{"compound": "H-passivated 4H-SiC(000-1) surface with bilayer steps", "system": "reaction SiH3(g) + H* → SiH4(g) (abstraction by a radical) at a surface Si atom at a step's edge, lateral cell area of 2.62 nm²", "method": "transition-state theory on ωB97M-V//r²SCAN+rVV10", "remark": "r2SCAN+rVV10 missed its lab check on barriers; a barrierless path may exist", "log10 of the rate in s⁻¹ per unoccupied site for gas-phase reactant at 1 Torr crossing the barrier at 1100 °C": 4.4, "log10 of the rate in s⁻¹ per unoccupied site for gas-phase reactant at 1 Torr crossing the barrier at 1350 °C": 4.5}
{"compound": "gas-phase dissociation AlMe3(py) → AlMe2(py) + CH3", "system": "py: pyridine", "method": "B2GP-PLYP-D3(BJ)//ωB97X-D3(BJ)", "remark": "not checked against measurements", "D_0 [eV]": 3.17}
{"compound": "Si dangling bond (two Si and one O back bonds) near the interface of La-doped HfO2/SiO2/Si(001)", "system": "0.4 Å into the Si from interface 4, the lower (001) face of Si against SiO2, total charge 0, reaction: Si• + H2 → Si-H + H", "method": "r²SCAN + harmonic transition-state theory", "remark": "one path at one site in one model; the released atom ends up bonded, not free; only H's modes are counted; no tunnelling; the same calculation in HSE06 missed its lab check", "kH/kD for the forward reaction at 125 °C": 4.4, "kH/kD for the forward reaction at 400 °C": 2.8, "kinetic isotope effect on the reverse rate constant, kH/kD, at 125 °C": 4.7, "kinetic isotope effect on the reverse rate constant, kH/kD, at 400 °C": 2.4}
{"compound": "amorphous TiO2 slab with a surface OH density of 4.1 nm⁻² bearing the O-Ru(CO)3(tmm·H)* species from addition of Ru(tmm)(CO)3 to O-H*", "system": "reaction Ru(CO)3(tmm·H)* + H2 → RuH(CO)3(tmm·H)* + H* (with that H on an atom that held the fragment, and then RuC7H8O3 leaves to the gas), 10 Pa gas pressure, 1.46 nm² cell", "method": "transition-state theory on rev-vdW-DF2//r²SCAN+rVV10", "remark": "not checked against measurements; a lower path may exist; one patch of a glass that a learned potential made", "Arrhenius activation energy for reaction from the adsorbed state (250 °C) [eV]": 1.20, "log10(k/s⁻¹) from the adsorbed state at 250 °C": 0.6, "base-10 logarithm of the reverse rate coefficient in s⁻¹ at 250 °C": 0.3, "log10 of the reactive sticking coefficient at 250 °C": -13.7}
{"compound": "the gas-phase dissociative ionization e⁻ + ReO3Br → ReO3⁺ + Br + 2 e⁻", "method": "r²SCAN-D4//ωB97X-D3(BJ)", "remark": "not checked against measurements", "thermochemical threshold at 0 K [eV]": 14.28}
{"compound": "the CsCl-type IrAl(110) / 7 atomic planes of Ti-terminated rock-salt TiN(111) / CsCl-type IrAl(110) junction", "system": "listed from the bottom up, matched at 6:10:6 surface cells, strained by up to 1.3%, each crystal's close-packed rows turned from the last one's by 19° then 19°", "method": "r2SCAN meta-GGA", "remark": "an idealized interface", "perpendicular distance from the topmost atomic plane of the lower IrAl to the lowest atomic plane of TiN [Å]": 2.37, "minimum Al–N separation across the lower IrAl/TiN interface [Å]": 3.56, "minimum Al–Ti separation across the lower IrAl/TiN interface [Å]": 2.63, "minimum Ir–N separation across the lower IrAl/TiN interface [Å]": 3.52, "minimum Ir–Ti separation across the lower IrAl/TiN interface [Å]": 2.48}
{"compound": "Ba1 Nb7 O9", "space_group": "P4/mmm", "system": "r2SCAN-optimized geometry", "method": "HSE06 hybrid DFT", "⟨vF⟩ [×10⁵ m/s]": 5.72}
{"compound": "amorphous InGaZnO4 of low density (5.24 g/cm³)", "system": "Ga atom (neighbours O at 1.96, 1.97, 2.00 and 2.01 Å; H at 1.58 Å; nearest metal Zn at 2.93 Å; 1.58 Å from the defect) at interstitial H (charge -1; as H on metal; nearest metals Ga at 1.6 Å, In at 2.7 Å, Ga at 2.7 Å, Ga at 2.9 Å and Zn at 2.9 Å)", "method": "LAK ΔSCF on r²SCAN geometries", "remark": "not checked against measurements; a learned potential made the glass; usually not the lowest form at this charge; without the cell's charged background, about 0.2 eV higher per unit of positive charge", "Ga 2p chemical shift in binding energy, referenced to the average of all Ga sites in the defect-free film [eV]": -0.01}
{"compound": "polar dissociation of an isolated AuCl(C2H4) molecule to AuCl⁻ and C2H4⁺ by electron impact", "method": "B2GP-PLYP-D3(BJ)//ωB97X-D3(BJ)", "remark": "not checked against measurements", "thermochemical threshold at 0 K [eV]": 10.33}
{"compound": "F_O in amorphous Ga-Zn oxide (Ga:Zn = 2:1)", "system": "O site with bonds to Ga (1.81, 1.88 Å) and Zn (1.99 Å) before defect formation, εF at the CBM, μ = ½E(F2) and ½E(O2)", "method": "HSE06 hybrid DFT", "remark": "a learned potential made the glass; not checked against measurements; one site in one model", "formation energy in charge state +1 [eV]": 0.18, "formation energy in charge state -1 [eV]": 0.22}
{"compound": "reaction Hacac* → acac* + H* on Al/Ir-terminated IrAl(110)", "system": "Hacac: acetylacetone (enol), acac: acetylacetonate", "method": "harmonic transition-state theory on RPBE//rev-vdW-DF2", "remark": "the reactant is unbound in this method, so this means little", "log10 of the rate constant of the forward reaction in s⁻¹ at 200 °C": 9.3, "log10 of the rate constant of the forward reaction in s⁻¹ at 300 °C": 9.9, "log10 of the rate constant of the forward reaction in s⁻¹ at 400 °C": 10.3}
{"compound": "3C-SiC:Bi (F-43m, [Bi] = 1.8×10²¹ cm⁻³, 3.7% of C sites)", "system": "neutral dopants in a periodic supercell, undoped r2SCAN lattice parameters, without SOC", "method": "r2SCAN meta-GGA", "remark": "not checked against measurements", "shift of the conduction band minimum on doping, referenced to the host atomic cores [eV]": -0.225, "Bloch spectral weight of the CB edge [%]": 91, "Bi character at the bottom of the conduction band [%]": 4.6}
{"compound": "gas-phase reaction [GeH2]2 → 2 GeH2", "method": "CCSD(T)//PBE0-D3(BJ)", "remark": "not checked against measurements", "ΔH_diss(298 K) [kJ/mol]": 188.3}
{"compound": "ZrNi4Zn", "space_group": "F-43m", "system": "r2SCAN structure", "method": "HSE06 hybrid DFT", "ρ₀λ product (constant mean free path approximation) [×10⁻¹⁶ Ω m²]": 16.3}
{"compound": "polar orthorhombic (Pca21) HfO2 with Pr on 6.25% of the cation sites and compensating vacancies on 1.56% of the O sites", "system": "unstressed, disorder represented by a single Hf30Pr2O63 quasirandom cell", "method": "DFT-LDA", "remark": "not checked against measurements", "a-axis length [Å]": 5.208, "unit-cell dimension along the b axis [Å]": 5.001, "c-axis length [Å]": 5.037}
{"compound": "amorphous SiO2 with 4.1 OH per nm²", "system": "etch step (*O)3Si(OH) + HCOOH(g) → (*O)2Si(OCHO)(OH) + *OH (HCOOH breaking the Si-O back bond), at the Si that starts bonded to O at 1.59, O at 1.62, O at 1.64 and O at 1.65 Å, whose 1.62 Å bond breaks, 1.45 nm² cell", "method": "transition-state theory on HSE06-D3(BJ)//r²SCAN+rVV10 with a ωB97M-V cluster correction", "remark": "r2SCAN+rVV10 missed its lab check on barriers; one patch of a glass that a learned potential made; one site of one small amorphous model; the saddle may be that of another motion; the surface is metastable, as it has a lower form", "log10 of the forward rate per vacant site (s⁻¹) from the gas at a reactant partial pressure of 1 Torr and 250 °C": -4.7, "log10 of the forward rate per vacant site (s⁻¹) from the gas at a reactant partial pressure of 1 Torr and 600 °C": -2.2, "base-10 logarithm of the first-order rate constant in s⁻¹ for reaction of the adsorbed reactant at 25 °C": -11.5, "base-10 logarithm of the first-order rate constant in s⁻¹ for reaction of the adsorbed reactant at 250 °C": -1.3, "base-10 logarithm of the first-order rate constant in s⁻¹ for reaction of the adsorbed reactant at 600 °C": 4.2}
{"compound": "Al(CH3)3Br* dissociation into Al(CH3)2Br* and CH3* on Mo(321)", "method": "RPBE//rev-vdW-DF2", "remark": "this method puts whole depositions too far uphill", "reaction energy at infinite separation of the adsorbed species [eV]": -1.24}
{"compound": "amorphous gallium-zinc oxide (1:2 Ga:Zn)", "system": "Ga atom (bonded to 4 O; 3.85 Å from the defect) at an O vacancy holding two H (charge 0; as two H on metals; the missing O was bonded to 1 Ga and 3 Zn; nearest metals Zn at 1.6 Å, Ga at 1.9 Å, Zn at 1.9 Å, Zn at 3.0 Å and Zn at 3.2 Å)", "method": "HSE06 on r²SCAN geometries", "remark": "such values missed their lab check; a learned potential made the glass", "⁷¹Ga quadrupolar coupling constant C_Q [MHz]": 13.2}
{"compound": "bilayer of α-In2Se3-type Ga2S3 (fourfold side up) on α-In2Se3-type Ga2S3 (fourfold side down) in AbBcA AcBbA stacking", "system": "stacking written from the bottom layer up, anion sites capitalized", "method": "rev-vdW-DF2", "remark": "not checked against measurements; sensitive to the choice of valence shells", "E_tot − E_tot(AbBcA BaCcB stacking) [meV per unit cell]": 72.44, "interlayer separation measured between the facing planes of atoms [Å]": 3.727}
{"compound": "rhombohedral LaAlO3", "space_group": "R-3c", "system": "Cu on Al's site, in its lowest form at each charge", "method": "HSE06 hybrid DFT", "remark": "rough, as the host's stress is far from linear; it may have changed its form; not checked against measurements", "change in defect formation energy at -2% biaxial strain in the (001) plane for charge state -2, with the Fermi level at the VBM [meV]": 450}
{"compound": "additional F atom in a-MoN", "system": "in one cell, at the highest saddle of the easiest endless path, with nearby atoms Mo 2.07, Mo 2.13, N 2.26, N 2.30, N 2.35, Mo 2.40, Mo 2.56 Å away, without zero-point energy", "method": "RPBE on rescaled r²SCAN geometries", "remark": "not checked against measurements; a most stable site has a host atom moved to another place, and a lower one may have been missed; for H in metallic glasses such barriers are mostly above the measured ones; a learned potential made the glass", "diffusion activation energy ED [eV]": 2.12}
{"compound": "bare InP(110)", "system": "surface In atom (bonded to 3 P, and to N of the adsorbate; 0.1 Å below the adsorbate-free surface's top heavy atom) beside the adsorbed product of the step SiMe3(NMe2) → SiMe3* + NMe2*, coverage 0.68 per nm²", "method": "r²SCAN ΔSCF on r²SCAN+rVV10 geometries", "remark": "its lab check passed, but had no case like this; the product may have lower forms", "indium 3d5/2 core-electron binding energy shift (ΔCEBE) from the same level in the substrate [eV]": -0.42, "In 3d5/2 CLS in the initial-state approximation, relative to the substrate peak [eV]": -0.68, "final-state relaxation term in BE(In 3d5/2) − BE(substrate In 3d5/2) [eV]": 0.26}
{"compound": "isolated neutral Kr–Pb atom pair", "system": "lowest state found, referenced to the free atoms", "method": "scalar-relativistic LDA", "remark": "not checked against measurements; lacks spin-orbit coupling, which matters here", "interaction energy at a separation of 1.8 Å [eV]": 12.24, "interaction energy at a separation of 2 Å [eV]": 5.648, "interaction energy at a separation of 2.2 Å [eV]": 2.416, "interaction energy at a separation of 2.4 Å [eV]": 0.860, "interaction energy at a separation of 2.6 Å [eV]": 0.149, "interaction energy at a separation of 2.8 Å [eV]": -0.141}
{"compound": "CH3 adsorbed on Si-terminated Mo5Si3(110)", "method": "r²SCAN+rVV10//rev-vdW-DF2", "remark": "the same calculation in rev-vdW-DF2 missed its lab check", "adsorbate binding energy (negative = attractive) [eV]": -2.26, "formation energy referenced to gas-phase CH4 and H2 [eV]": 0.09}
{"compound": "amorphous In-Ga-Zn oxide (In:Ga:Zn = 4:1:1)", "system": "O atom (neighbours In at 2.07 Å (which has 5 O), In at 2.08 Å (5 O), In at 2.14 Å (6 O); 2.42 Å from the defect) at an O vacancy (charge +1; the missing O was bonded to 3 In and 1 Zn; nearest metals In at 2.0 Å, In at 2.3 Å, Zn at 2.4 Å, In at 2.4 Å and Zn at 3.2 Å)", "method": "r2SCAN meta-GGA", "remark": "a learned potential made the glass; it may ionize in a larger cell; this form is never the stable one in HSE06", "l = 0 component of the spin population in the atom's PAW augmentation sphere [electrons]": 0.005, "p-projected spin density integrated over the atomic PAW sphere [electrons]": 0.036}
{"compound": "monoclinic hafnium dioxide", "system": "pair made of a nitrogen substitutional on oxygen and a calcium substitutional on hafnium, charge 0, at a 3-fold site of O, C1 symmetry, local vibrational mode: the only one, mainly a stretch of O-N", "method": "PBEsol at r²SCAN's lattice", "remark": "its lab check passed, but had no case like this", "harmonic vibrational frequency [1/cm]": 1036}
{"compound": "polar orthorhombic (Pca21) ZrO2 with Ca on 9.38% of the cation sites and compensating vacancies on 4.69% of the O sites", "system": "fully relaxed, one Zr29Ca3O61 special quasirandom structure (SQS), single-domain, x_1 along the long axis and x_3 along P, with P referenced to fluorite", "method": "GGA-PBEsol", "remark": "not checked against measurements; the polar phase is strongly distorted", "stiffness tensor element c11 [GPa]": 308, "stiffness tensor element c22 [GPa]": 346, "stiffness tensor element c33 [GPa]": 350, "stiffness tensor element c23 [GPa]": 123, "stiffness tensor element c13 [GPa]": 104, "stiffness tensor element c12 [GPa]": 121}
{"compound": "an O vacancy with added S near the interface of amorphous HfO2 on amorphous InGaZn4O7", "system": "0.6 Å into the amorphous InGaZn4O7 from interface 1", "method": "HSE06 hybrid DFT", "remark": "one site in one model", "net spin moment of the cell at charge +2 [Bohr magnetons]": 0.00, "minimum bond length at the S atom (S–O bond), charge state +2 [Å]": 1.678, "atomic charge of S in the intrinsic atomic orbital basis, charge state +2 [e]": 0.10}
{"compound": "dissociation of Al(CH3CH(CH2)CH3)2(Me-amd)* into Al(CH3CH(CH2)CH3)(Me-amd)* and CH3CH(CH2)CH3* on Al/Co-terminated CoAl(110)", "system": "Me-amd: N,N'-dimethylacetamidinate", "method": "harmonic transition-state theory on r²SCAN+rVV10//rev-vdW-DF2", "remark": "the same calculation in rev-vdW-DF2 missed its lab check on barriers; the saddle has no imaginary mode on a rigid slab; the slab's lower magnetic state isn't used", "log10 of the reverse rate coefficient in s⁻¹ per surface site at 300 °C, for unit coverages of the reacting species": 1.6, "log₁₀ of the surface reaction probability per collision from the gas phase at 300 °C": 0.0}
{"compound": "uncovered (111) face of aluminum", "system": "surface Al atom (bonded to 9 Al, and to Zn of the adsorbate; 0.1 Å above the adsorbate-free surface's top heavy atom; one of 3 alike) beside reacted ZnEt2 (split into C2H5Zn (on Al) and C2H5 (on Al)), θ = 0.91 nm⁻²", "method": "r²SCAN on r²SCAN+rVV10 geometries", "remark": "other products may be lower", "Bader charge on Al in the ground state [e]": 0.18, "Al Bader charge (core-hole state, incl. hole charge) [e]": -1.30}
{"compound": "wurtzite gallium(III) nitride", "space_group": "P63mc", "system": "sulfur substitutional on nitrogen, 1E20 defects/cc, defect charge +1, free-carrier scattering off", "method": "HSE06 (partly with r²SCAN force constants) + T-matrix and Boltzmann transport", "remark": "the same calculation in r2SCAN missed its lab check on dopants that give free carriers; the defect's scattering is probably a little low", "average phonon-defect scattering rate at 1 THz due to force-constant changes only [ns⁻¹]": 0.016, "average phonon-defect scattering rate at 1.5 THz due to force-constant changes only [ns⁻¹]": 0.092, "average phonon-defect scattering rate at 2 THz due to force-constant changes only [ns⁻¹]": 0.37, "average phonon-defect scattering rate at 3 THz due to force-constant changes only [ns⁻¹]": 4.1, "average phonon-defect scattering rate at 4 THz due to force-constant changes only [ns⁻¹]": 58, "average phonon-defect scattering rate at 6 THz due to force-constant changes only [ns⁻¹]": 40}
{"compound": "polarite (Pd2PbBi)", "system": "r²SCAN meta-GGA geometry, axes labelled c, a, b from longest to shortest", "method": "r²SCAN + Boltzmann transport with a constant mean free path", "remark": "not checked against measurements", "transverse ordinary magnetoresistance Δρ/ρ0 (three-axis mean, B × mean free path = 100 T·nm) [%]": 3.6, "transverse ordinary magnetoresistance Δρ/ρ0 (three-axis mean, B × mean free path = 1000 T·nm) [%]": 64, "longitudinal orbital MR ratio [ρ(B) − ρ(0)]/ρ(0) at Bℓ = 100 T nm, three-axis mean [%]": 1.5, "longitudinal orbital MR ratio [ρ(B) − ρ(0)]/ρ(0) at Bℓ = 1000 T nm, three-axis mean [%]": 23}